At the r²SCAN+U level, Ba₃MnSb₂O₆ (space group P3̄m1) shows a bulk modulus of 77 GPa.